Calculated properties

HSE06 ΔSCF on r²SCAN+rVV10 geometries gives a surface Y atom (bonded to 5 O and F, and to O of the adsorbate; 1.2 Å below the adsorbate-free surface's top heavy atom) beside reacted MoO2Cl2 (split into ClMoO2 (on O and Y) and Cl (on Y)) on fluorinated bixbyite Y2O3(111) at a bridging F coverage of 3.1 nm⁻² (surface coverage 0.52 nm⁻²) (remark: its lab check passed, but had no case like this; other products may be lower; less sure for a transition metal in a compound) a core-level Y 3d5/2 binding-energy shift (relative to the substrate's own line) of 0.75 eV.